Calculated properties

| Formula | Symmetry | Method | Result |
|---|---|---|---|
| Sn2ZrBa3O9 | P-3m1 | r2SCAN | highest phonon frequency 775 cm-1; mean phonon frequency 294 cm-1; Debye temperature of the mean phonon frequency 564 K; widest phonon gap 94 cm-1; zero point energy 54.7 meV/atom; isochoric specific heat at 298 K 0.348 J/(g K) |
| tetragonal KN3 | I4/mcm | r2SCAN | highest phonon frequency 2168 cm-1; highest longitudinal phonon frequency at gamma 2168 cm-1; mean phonon frequency 492 cm-1; Debye temperature of the mean phonon frequency 945 K; widest phonon gap 739 cm-1; zero point energy 91.6 meV/atom |
| LaY3Sc4O12 | Pm | r2SCAN | highest phonon frequency 695 cm-1; highest longitudinal phonon frequency at gamma 695 cm-1; mean phonon frequency 332 cm-1; Debye temperature of the mean phonon frequency 636 K; widest phonon gap 34 cm-1; zero point energy 61.7 meV/atom |
| CH2HgN5 | P21/c | r2SCAN+rVV10 | highest phonon frequency 3513 cm-1; highest longitudinal phonon frequency at gamma 3513 cm-1; mean phonon frequency 885 cm-1; Debye temperature of the mean phonon frequency 1698 K; widest phonon gap 1635 cm-1; zero point energy 164.6 meV/atom |
| Sr7ZrB6O18 | R-3 | r2SCAN | highest phonon frequency 1393 cm-1; highest longitudinal phonon frequency at gamma 1393 cm-1; mean phonon frequency 461 cm-1; Debye temperature of the mean phonon frequency 884 K; widest phonon gap 183 cm-1; zero point energy 85.7 meV/atom |
| BeLiSb | P63mc | r2SCAN | highest phonon frequency 503 cm-1; highest longitudinal phonon frequency at gamma 461 cm-1; mean phonon frequency 266 cm-1; Debye temperature of the mean phonon frequency 510 K; widest phonon gap 56 cm-1; zero point energy 49.4 meV/atom |
| RbMgBO3 | P213 | r2SCAN | highest phonon frequency 1391 cm-1; highest longitudinal phonon frequency at gamma 1391 cm-1; mean phonon frequency 453 cm-1; Debye temperature of the mean phonon frequency 869 K; widest phonon gap 366 cm-1; zero point energy 84.3 meV/atom |
| TiRhSn | Cm | r2SCAN | highest phonon frequency 287 cm-1; highest longitudinal phonon frequency at gamma 280 cm-1; mean phonon frequency 176 cm-1; Debye temperature of the mean phonon frequency 338 K; widest phonon gap 0 cm-1; zero point energy 32.7 meV/atom |